[HSE06 + one-dimensional multiphonon theory] rutile titanium dioxide, Pt-on-Ti substitution, net spin 1 μB at charge +1 and 0 μB at charge 0 (remark: depends on the cell's size; the host also self-traps holes; near or past the s-wave limit, so it only shows fast capture; such values missed their lab check badly, and real capture can be far faster): σp (direct multiphonon, 300 K, q = 0) = 2.4e-14 cm², σp (direct multiphonon, 150 K, q = 0) = 3.6e-14 cm², σp (direct multiphonon, 450 K, q = 0) = 1.8e-14 cm², direct multiphonon rate coefficient for hole capture at T = 300 K into the defect with initial charge q = 0 = 1.7e-07 cm³/s, apparent activation energy Eσ for hole capture at charge 0, from the cross-section near 300 K = -0.02 eV
[HISS + one-dimensional multiphonon theory with HSE06 coupling] wurtzite gallium nitride (space group P63mc, No. 186), vacancy–S complex (Va_{Ga}–S_{N}), net spin 1 μB at charge -1 and 0 μB at charge -2 (remark: from an extrapolated curve; other routes probably dominate; such values missed their lab check badly, and real capture can be far faster): σp (direct multiphonon, 300 K, q = -2) = 1.2e-21 cm²